Task: estimate the HISS+SOC result for tetragonal Al<sub>3</sub>Zn<sub>5</sub>La<sub>2</sub> [P-4m2].
Answer: theoretical band gap 0.00 eV

Q: What does MS0 give for orthorhombic calcium magnesium dioxide [Pmmn]?
A: The CBM effective mass is 0.39 m₀.

Task: estimate the DFT-PBEsol result for Pb3O4 [Pbam] (+0.5% uniaxial strain along [100]).
Answer: CBM effective mass 0.56 m₀

Task: estimate the HISS result for TaNb7 [Immm].
Answer: theoretical band gap 0.00 eV

Task: estimate the DFT-HSE06 result for orthorhombic LuSiNO<sub>2</sub> [Imma].
Answer: theoretical lowest direct band-gap energy E<sub>dir</sub> 3.697 eV

Task: estimate the PET-OMat-S (machine-learned potential) result for trigonal Co<sub>2</sub>Ag<sub>2</sub>In<sub>3</sub>Sb<sub>3</sub> [P3m1].
Answer: isotropic shear modulus μ (Hill approximation) 22.96 GPa, Hill-averaged Young's modulus 61.62 GPa, elastic stiffness c11 95.86 GPa, elastic stiffness c12 54.58 GPa, elastic stiffness c13 50.69 GPa and elastic stiffness c33 82.64 GPa

Q: What does AM05 give for In3Al3P4As2 [P3m1] (+2% biaxial strain in the (0001) plane)?
A: The hole effective mass m<sub>h</sub>* harmonically averaged over directions is 0.225 m₀.

Task: estimate the DFT-PBEsol result for tetragonal CoRuTa<sub>2</sub> [P4/mmm] (under 12 GPa pressure).
Answer: relative change in volume ΔV/V<sub>0</sub> -4.231 %

Q: What does DFT-r2SCAN give for C14H10Br2 [P21/c]?
A: The hole effective mass m<sub>h</sub>* harmonically averaged over directions is 5.544 m₀.

Q: What does DFT-PBEsol give for Cu4Hg2SiGeS4Se4 [P1] (at 2 GPa)?
A: The cell volume per atom is 20.2 Å3/atom.

Q: What does PBEsol+DMFT give for Mo2SnS6 [P-3m1]?
A: The maximum dynamically screened moment of a d shell in the paramagnetic state is 0.169 μ_B, the largest unscreened (instantaneous) d-shell local moment is 1.829 μ_B and the quasi-particle mass in units of the bare band mass is 1.180.

Q: What does SevenNet-l3i5 (machine-learned potential) give for Pb6S5Se [C2/m] (+1.6% uniaxial strain along [100])?
A: The cell volume per atom is 27.7 Å3/atom.

Task: estimate the rVV10 result for C2H6Br5SeTa [Cmc21] (at 1 GPa).
Answer: cell volume per atom 18.4 Å3/atom

Task: estimate the EAM (force field) result for PdAg6 [R-3m].
Answer: cell volume per atom 17.2 Å3/atom

Q: What does PET-OMat-S (machine-learned potential) give for trigonal In<sub>2</sub>NP [P3m1] (ordered P3m1 structure with 25% unlike-atom pairs)?
A: The cell volume per atom is 21.0 Å3/atom.

Q: What does DFT-PBEsol give for Co3Au3Sn2 [Pm]?
A: The cell volume per atom is 15.6 Å3/atom.